Q: What does DFT-r2SCAN give for LiZn<sub>2</sub>AlS<sub>4</sub> (space group Pc, No. 7)?
A: The magnetic moment is 0.0 μB/atom.